1. Na₅TiCl₈ (space group Cmmm): r²SCAN+U+rVV10 electric field gradient Vzz at Ti 8.35 ×10²¹ V/m², titanium electric field gradient (EFG) asymmetry parameter 0.33, magnitude of the Ti quadrupole coupling constant 49.8 MHz, highest Ti NQR frequency 10.6 MHz